Calculated properties

compound; symmetry; case; functional; substitutional energy [eV]
w-BN; P63mc, No. 186; O_N, 1 of 18 replaced; PBE; 3.12
Cu2Al5; P-1, No. 2; Ga_Al (next to 8 Al and 4 Cu), 1 of 25 replaced; PET-OMat-S (machine-learned potential); 0.19
Cu; -; Mg_Cu, 1 of 27 replaced; PET-OMat-S (machine-learned potential); -0.11
SnSi2Ge3; P3m1; Ga substituting for Sn, 1 in 4; SevenNet-0 (machine-learned potential); -0.39
CSi5; P3m1, No. 156; As_Si (site 2 of 5), 1 of 20 replaced; PBE; 0.18
ordered LiBr0.75Cl0.25; Pm-3m, No. 221; S_Br, 1 of 12 replaced; MACE-MPA-0 (machine-learned potential); 2.06
PbSb2Te4; -; Al_Pb in a sheet, 1 of 4 replaced; PBEsol; 0.59
Nb2WCN2; P3m1, No. 156; P_N (next to 6 Nb), 1 of 8 replaced; PBEsol; 2.92